Simulation summary

* MOS stack (gate HfN, dielectric 2.1 nm HfO<sub>2</sub>, IL 0.5 nm SiO<sub>2</sub>) with 3 of the O-plane sites and 4 of the contact-plane sites unoccupied: our DFT code (LDA) V<sub>T</sub> 0.169 V, log₁₀ J<sub>g</sub> -3.46 A/cm², channel sheet charge density 9.35 10¹²/cm², effective work function φ<sub>eff</sub> 4.37 eV, ideal work of adhesion 8.14 J/m^2
* TaC/HfO<sub>2</sub> (1.8 nm)/SiO<sub>2</sub> (0.7 nm) with 1 Ti in the cap plane and 2 N in the oxygen plane: VASP (PBE) V<sub>T</sub> 0.443 V, log₁₀ J<sub>g</sub> -4.61 A/cm², effective work function φ<sub>eff</sub> 4.65 eV
* TiN/HfO<sub>2</sub> (1.8 nm)/SiO<sub>2</sub> (0.7 nm) stack with 1 Al in the cap plane, 3 vacancies in the oxygen plane and 4 vacancies in the contact plane: our DFT code (LDA) V<sub>T</sub> 0.349 V, log₁₀ J<sub>g</sub> -4.13 A/cm², effective work function φ<sub>eff</sub> 4.55 eV, ideal work of adhesion 10.5 J/m^2
* TiC on 1.8 nm HfO2 and 0.7 nm SiO2, oxygen plane with 1 N, contact plane with 4 Hf: drift-diffusion with the PBEsol barrier (HSE06 oxide band edges) V<sub>T</sub> -0.377 V, channel sheet charge density 17.7 10¹²/cm²
* WC on 2.4 nm HfO2 and 0.7 nm SiO2, cap plane with 1 Sc, oxygen plane with 2 N: VASP (PBE) V<sub>T</sub> 0.213 V, log₁₀ J<sub>g</sub> -6.20 A/cm², channel sheet charge density 6.70 10¹²/cm², effective work function φ<sub>eff</sub> 4.43 eV
* MoC on 2.3 nm HfO2 and 0.4 nm SiO2, cap plane with 1 Sc, oxygen plane with 3 N, contact plane with 2 Re: drift-diffusion with the PBEsol/HSE06 barrier V<sub>T</sub> 0.456 V